First-principles data

r2SCAN+rVV10 run on α-cristobalite SiO2(101) with 4.9 single silanols per nm², band of the O-H stretch of weakly hydrogen-bonded OH bonded to Si (one mode per cell) at the reacting site after the step Y-O-H* + HfCl4 → Y-O-HfCl3* + HCl (earlier: YCp3 binds at O-H and loses Cp as CpH, then H2O replaces the grafted group's Cp with OH, releasing CpH (twice)), 1.6 nm² cell (remark: such values missed their lab check in r2SCAN+rVV10; one OH had gained or lost an atom beforehand, which the equation doesn't show; the product may have lower forms) finished: harmonic wavenumber = 3754 cm⁻¹, vibrational wavenumber in the harmonic approximation with hydrogen exchanged for deuterium = 2733 cm⁻¹